First-principles data

## calcium aluminum niobium oxide Ca2AlNbO6 (P2_1/c, monoclinic)
DFT (r2SCAN) results
V/N: 11 Å³ per atom

## rubidium platinum arsenide Rb2PtAs2 (Cmcm, orthorhombic)
hybrid DFT (HSE06) results
calculated smallest valence-to-conduction band separation at the same k-point: 1.29 eV

## C impurity in 400-nm-thick Ga19In17N36 with a doping concentration of 1 × 10¹⁷ cm⁻³
HSE06 multiphonon and radiative capture in SRH statistics results
log10 of the Shockley–Read–Hall lifetime: -8.83 s

## ruthenium rhodium germanide RuRh2Ge2 (P-3m1, trigonal)
DFT (r2SCAN) results
magnetic moment per atom: 0.0 μB per atom